Computed values

1. wurtzite AlN alloyed with Mg and Zr at 8.33% and 8.33% of the cation sites, respectively, (0001) monodomain film, in-plane biaxial strain -3%, a single quasi-random Al40Mg4Zr4N48 configuration: DFT (PBEsol) (remark: the same calculation in r2SCAN+rVV10 missed its lab check) d33,f (clamped film, out-of-plane) 3.81 pm/V
2. Hf0.5Zr0.5O2 (orthorhombic, (100) orientation) on SiO2 (amorphous), O atom (bonded to 2 Hf at 2.11 to 2.27 Å and 2 Zr at 2.15 to 2.22 Å; 2.5 Å from the defect's centre; 5.0 Å into the orthorhombic Hf0.5Zr0.5O2 from the interface) at an O vacancy (charge 0; 5.7 Å into the orthorhombic Hf0.5Zr0.5O2 from the interface) in a stack: hybrid DFT (HSE06) (remark: one small model of the interface; the alloy is an ordered stand-in) IAO atomic charge of oxygen in the electronic ground state -0.79 e
3. gallium interstitial in amorphous InGaZnO4, total charge +3, E_F halfway between the band edges, sample mean over cells with the metal at each cell's lowest-energy site: PBEsol on r2SCAN geometries (remark: not checked against measurements; a learned potential made the glass) E_sol (ref. bulk Ga) -4.03 eV, dissolution energy with respect to a free Ga atom -7.09 eV
4. (101) surface of α-cristobalite SiO2 with a single-silanol density of 4.9 nm⁻², ordered monolayer of the aminosilane C15H36N2Si (O-H* + R-SiMe2(NMe2) → O-SiMe2R* + HNMe2, R = 11-aminoundecyl), coverage 2.45 molecules nm⁻², 2 per surface cell: rev-vdW-DF2 gauche defect count of the molecular tails 0 per cell, average number of bonds to the surface 1 per molecule, avg. bond length, adsorbate Si to substrate O 1.69 Å
5. lone Ga adatom on a suspended h-BN sheet, one layer thick, with a tetravacancy of one N and its three neighbours, its 6 edge atoms replaced by O, saddle-point geometry for through-sheet diffusion: r2SCAN+rVV10 sheet deformation energy 0.06 eV
6. tetragonal (P42/nmc) ZrO2 with Ce on 6.25% of the cation sites, with the dopants filling adjacent cation planes in turn, normal to the polar phase's b axis, stress-free, Zr30Ce2O64 cell: hybrid DFT (HSE06) (remark: not checked against measurements) mean optical dielectric constant 4.80
7. otherwise clean GaAs(001)-c(4×4)α, reaction AsH3(g) + CH3* → AsH2* + CH4(g) (exchange with a surface group; the molecule's H atom bonds to the surface group's C atom, and the rest of the molecule stays on the surface) at a surface Ga atom, a neighbouring As bears H, the dimer is the middle one of its block, 1.28 nm² cell: transition-state theory on HSE06-D3(BJ)//r2SCAN+rVV10 (remark: not checked against measurements) log10 of the rate in s⁻¹ per unoccupied site for gas-phase reactant at 1 Torr crossing the barrier at 400 °C -3.5, log10 of the rate in s⁻¹ per unoccupied site for gas-phase reactant at 1 Torr crossing the barrier at 550 °C -2.4, log10 of the rate in s⁻¹ per unoccupied site for gas-phase reactant at 1 Torr crossing the barrier at 700 °C -1.7, log10 of the surface reaction rate constant in s⁻¹, starting from the adsorbed state, at 400 °C 1.8, log10 of the surface reaction rate constant in s⁻¹, starting from the adsorbed state, at 550 °C 3.6, log10 of the surface reaction rate constant in s⁻¹, starting from the adsorbed state, at 700 °C 4.9
8. IGZO (space group #10), complex of zinc on the gallium site and a missing oxygen atom, Ga and Zn ordered in rows, charge -1, on the O site with 2 Ga at 1.88 to 2.15 Å and 2 Zn at 1.97 Å, atom: O with 1 Ga at 1.86 Å and 3 Zn at 1.95 to 2.20 Å, 2.1 Å from the defect: HSE06 ΔSCF on r2SCAN geometries (remark: such values missed their lab check) O 1s binding energy shift with respect to the corresponding site in the pristine bulk -0.98 eV, O 1s XPS chemical shift vs. the mean of all oxygen sites in the defect-free crystal -0.71 eV